First-principles data

1. KCsCl$_2$ (space group P4/mmm): DFT (LDA) (remark: doubtful: it includes the strain energy of another functional's geometry) mixing energy relative to KCl and CsCl in the Fm$\bar{3}$m structure 45.13 meV/atom